r2SCAN+U gives NiGe2Te2O12 [P-1] a calculated min. direct gap of 0.62 eV. RPBE gives Pt4NdNa [F-43m] (remark: −0.68 eV on another face) a RPBE E_ad(OH) of -1.01 eV. r²SCAN gives the SnRuSc (11-21) surface [P-62m] (slab: large) an E_ads(H) from r2SCAN of -0.865 eV, a CO adsorption energy (r2SCAN) of -2.42 eV and an E_ads(H) − E_ads(CO) (r²SCAN) of 1.55 eV. r²SCAN gives the Ni4Hf3As4 (121) surface [Immm] (no spin) an electron work function of 4.30 eV. r²SCAN predicts that T′-phase CuLa2O4 has a bulk modulus B of 139 GPa. As measured, CuLa2O4 (Cmce) has a bulk modulus of 113 GPa (single crystal, 297 K, from measured elastic stiffnesses, parallelepiped resonance). r²SCAN gives a B self-interstitial in PtB [R-3m] a binding energy for single-B insertion of -0.14 eV, a volume occupied by a single inserted B atom of 10.0 Å^3 and a change in total cell magnetisation on addition of one boron atom of 0.00 Bohr magnetons. r²SCAN gives Rh7Ba3B2 [R-3m] a volumetric mass density of 9.14 g/cc, an E_compound − E_competing phases of -10 meV/atom, a cohesive energy of 5.07 eV per atom and an electronic DOS g(E_F) of 0.52 per eV per atom. r2SCAN+U, scaled to measurement gives Ga2Ca2GeO7 [P21] an E_em(Mn²⁺) from r²SCAN+U of 1.88 eV. band alignment (HSE06, as a correction to r2SCAN+rVV10) predicts that the monoclinic TbO2H (001) surface (remark: 4f levels left out) has a minimum band offset relative to GaAs (HSE06) of 0.30 eV, a HSE06 hole injection barrier from GaAs at the lowest-energy surface of 0.30 eV and an electron injection barrier from GaAs at the most stable face (HSE06) of 3.82 eV. HSE predicts that PbGeS2 [P21/c] has a calculated bandgap energy of 1.77 eV. HSE predicts that MgSiAsP [I212121] has a calculated bandgap energy of 1.89 eV. r²SCAN gives BeRu2V [Fm-3m] a net magnetic moment μ of 0.00 μ_B/atom. r²SCAN gives MgBa4Si2N6 [Fddd] a volumetric mass density of 5.18 g/cc, an E_compound − E_competing phases of -13 meV/atom and a cohesive energy of 4.83 eV per atom. r²SCAN predicts that the Au2Pd3Ba (30-31) surface [P6/mmm] has a surface formation energy of 1.14 J/m^2. r²SCAN predicts that the Mg4Cu8Ge4PTe15 (51-1) surface [Cm] has a surface formation energy of 0.40 J/m^2. r²SCAN predicts that ordered Ga0.5Al0.5Sb [P-4m2] has a V/N of 29.2 Å³ per atom.